Computed values

crystal; space group; system; functional; effective mass of electrons [m_0]
β-PbF2; -; (001) in-plane biaxial strain of +2.4%, no out-of-plane cell relaxation; vdW-DF; 0.67
ordered W0.75Mo0.25S1.75Te0.25; -; two-dimensional crystal; GFN1-xTB (tight binding); 0.57
AgCu3O2; R-3m; -; r2SCAN+rVV10; 0.87
Na2CO3; C2/m; +3% biaxial strain in the (001) plane; GGA-PBEsol; 0.61
ordered Mg0.75Cd0.125Zn0.125O; Cmmm; -; r²SCAN; 0.35
Cs2RbTaS8; I-42m; -; GGA-PBE; 0.79
NaAg3I4; P-43m; under biaxial strain of -0.75% in the (001) plane; GFN1-xTB (tight binding); 0.27
ordered In0.6Ga0.4P; I-4m2; +1.2% [100] uniaxial strain; LDA; 0.07